Task: estimate the MACE-MPA-0 (machine-learned potential) result for ZrNbW2N2 in Amm2 (remark: without LO-TO splitting).
Answer: highest Γ-point phonon frequency 458 cm⁻¹